First-principles data

optB86b-vdW run on LiNa2SbS4 [P-42m, tetragonal] (remark: without LO-TO splitting) finished: highest phonon wavenumber at q = 0 (without LO–TO splitting) = 412 1/cm